| Formula | Space group | Case | Method | Density of states within about 0.2 eV of the Fermi level [states/eV per atom] |
|---|---|---|---|---|
| TiSc₄N₄ | I4/m, No. 87 | (100) surface plane, 10.4 Å film | DFT (PBEsol) | 0.438 |